Simulation summary

With r2SCAN, we obtain for a Zn atom (with a share of the trapped electrons; neighbours O at 1.94 and 1.99 Å; nearest metal Zn at 2.38 Å; 1.77 Å from the defect) at an O vacancy (charge 0; the missing O was bonded to 4 Zn; nearest metals Zn at 1.8 Å, Zn at 1.8 Å, Zn at 1.9 Å, Zn at 3.0 Å and Ga at 3.3 Å) in a-Ga-Zn-O (cation ratio Ga:Zn = 1:1) (remark: such values missed their lab check; a learned potential made the glass) a ⁶⁷Zn quadrupole coupling constant (C_Q) of 42.3 MHz and an electric field gradient asymmetry parameter of 0.57.
With LAK on r²SCAN geometries, we obtain for a Zn atom (bonded to 4 O; 3.29 Å from the defect) at interstitial H (charge -1; as H on metal; nearest metals Zn at 1.6 Å, Zn at 1.8 Å, Ga at 2.5 Å, Zn at 3.1 Å and Zn at 3.3 Å) in amorphous In-Ga-Zn oxide (In:Ga:Zn = 1:3:6) (remark: such values missed their lab check; a learned potential made the glass; usually not the lowest form at this charge) a ⁶⁷Zn quadrupole coupling constant (C_Q) of -15.7 MHz.
Calculations on a Zn atom (bonded to 4 O at 1.88 to 2.14 Å) in a-Ga-Zn-O (cation ratio Ga:Zn = 1:5) (defect-free quenched configuration #3) with r²SCAN with semicore states (remark: such values missed their lab check; a learned potential made the glass) yield a ⁶⁷Zn quadrupole coupling constant (C_Q) of 27.7 MHz.
Calculations on a Zn atom (bonded to 4 O; 3.72 Å from the defect) at an O vacancy (charge +2; the missing O was bonded to 4 Zn; nearest metals Zn at 2.2 Å, Zn at 2.6 Å, Zn at 2.8 Å, Ga at 3.1 Å and Zn at 3.3 Å) in a-Ga-Zn-O (cation ratio Ga:Zn = 1:2) with LAK on r²SCAN geometries (remark: such values missed their lab check; a learned potential made the glass; includes a lasting rearrangement of the glass) yield a ⁶⁷Zn quadrupole coupling constant (C_Q) of 16.0 MHz.
Calculations on a Zn atom (bonded to 3 O and 1 H; to 4 O without the defect; 1.72 Å from the defect) at interstitial H (charge -1; as H on metal; nearest metals Zn at 1.7 Å, Zn at 1.7 Å, Zn at 2.1 Å, Zn at 2.6 Å and In at 3.1 Å) in a-In-Zn-O (cation ratio In:Zn = 1:5) with r2SCAN (remark: such values missed their lab check; a learned potential made the glass; usually not the lowest form at this charge) yield a ⁶⁷Zn quadrupole coupling constant (C_Q) of 20.3 MHz and an electric field gradient asymmetry parameter of 0.65.
Calculations on a Zn atom (bonded to 4 O; 2.63 Å from the defect) at interstitial H (charge -1; as a hydroxyl; nearest metals Zn at 2.2 Å, Zn at 2.2 Å, Zn at 2.6 Å, In at 2.7 Å and In at 2.9 Å) in a-In-Zn-O (cation ratio In:Zn = 1:2) with LAK on r²SCAN geometries (remark: such values missed their lab check; a learned potential made the glass; it may ionize in a larger cell; metals trap two of the electrons, and in HSE06 such forms are almost never as stable as charge +1) yield a ⁶⁷Zn quadrupole coupling constant (C_Q) of -20.4 MHz.